Calculated properties

crystal; space group; case; functional; remark; isotropic ²⁵Mg hyperfine coupling a [MHz]; axial ²⁵Mg hyperfine coupling b (A∥ = a + 2b) [MHz]
MgO; Fm-3m; Li on Mg's site next to N on O's site, charge +1, spin 1/2, about C1 symmetry, nucleus: Mg with 5 O at 2.04 to 2.12 Å and 1 N at 2.32 Å, 2.32 Å from the atom with the most spin, mean of 2 alike; r2SCAN on HSE06 geometries; "this charge is never the stable one; the isotropic part lacks core polarization"; -1.78; -1.10